DFT results

Zr3Rh2PdZn2Al in Amm2, #38 by r2SCAN -> avg. Im ε_inter for λ from 800 to 2500 nm 39
Sr3CaAl8 in P3m1 by r2SCAN -> Bader volume averaged over Sr sites 19.5 Å³, Bader volume averaged over Ca sites 15.2 Å³, Bader volume averaged over Al sites 25.5 Å³
Sr2AgAu6Zn in C2/m by r2SCAN -> ε_1 at 633 nm -7.5, absorptive part ε_2 of the complex permittivity for 633 nm light 19
Er(HSO4)3 in P21/c by r2SCAN -> cell volume per atom 11 Å^3/atom
Li4Mn3Cr(PO4)4 in Pm by r²SCAN+U -> cell volume per atom 11 Å^3/atom
La3GaO6 in Cmc21 by r2SCAN -> Pugh ratio (K/G) 2.64, longitudinal elastic wave velocity (v_l) 5.53 km/s, transverse acoustic velocity 2.77 km/s, mean sound speed 3.11 km/s, Debye temperature θ_D 369 K, minimum lattice contribution to the thermal conductivity 0.98 W/(m K)
MgAg6Zn5 in Immm, #71 by r2SCAN -> bulk modulus K 99 GPa
Mn13Si2 in P-1, #2 by r2SCAN -> Mn 3d PDOS at E_F (states/eV/Mn atom) 0.60, Si 3p PDOS at E_F (states/eV/Si atom) 0.16
NiMnIn2O6 in P21/c, #14 by r²SCAN+U -> Bader volume averaged over Ni sites 8.4 Å³, Bader volume averaged over Mn sites 6.6 Å³, Bader volume averaged over In sites 11.3 Å³, Bader volume averaged over O sites 11.1 Å³
Sc2AlB2 in Cmmm, #65 by r2SCAN -> theoretical E_g 0.0 eV
NaAlGe2O6 in C2/c, #15 by r2SCAN -> number of electrons in occupied 2p states per O atom 5.1, centre of gravity of the occupied O 2p states with respect to the top of the valence band -1.94 eV
Cs2CePd3F12 in R-3m, #166 by HSE06 -> theoretical smallest direct gap 3.19 eV, theoretical band gap including spin-orbit coupling 3.04 eV
MoO(AsO4) in P4/n, #85 by r²SCAN+U+rVV10 shifted to the HSE06 gap -> lowest photon energy with direct absorption coefficient α_dir ≥ 1 μm⁻¹ 2.88 eV, theoretical excess of the optical onset over the energy gap 0.07 eV, lowest photon energy with direct absorption coefficient α_dir ≥ 10 μm⁻¹ 4.58 eV, α_dir(589 nm) 0.00 per μm, maximum theoretical PV efficiency for a 0.5-micrometer-thick absorber (direct absorption only) 5.9 %
Pd6Cu2Zn in C2/m, #12 by r2SCAN -> optical reflectivity R at 450 nm 61 %, optical reflectivity R at 550 nm 64 %, optical reflectivity R at 633 nm 67 %, optical reflectivity R at 650 nm 67 %
V4AuGaN2 in P-6m2, #187 by r2SCAN -> reflectance dip wavelength 670 nm, R_min at the reflectivity dip 54 %
NaTiVF6 in C2/c by r²SCAN+U -> cell volume per atom 13 Å^3/atom